Calculated properties

Calculations on SiMe2(NMe2)2 adsorbed on bare rutile SnO2(110) (adsorbed as the whole molecule, 0.78 per square nanometre) with r²SCAN+rVV10 (remark: at best metastable, as a reacted form is lower in r2SCAN+rVV10) yield a d$_{min}$(N_ads-Sn_surf) of 2.43 Å, a largest adsorption-induced change in Si-N bond length of 0.115 Å, a largest adsorption-induced change in C-N bond length of 0.053 Å and a largest adsorption-induced change in Si-C bond length of -0.023 Å.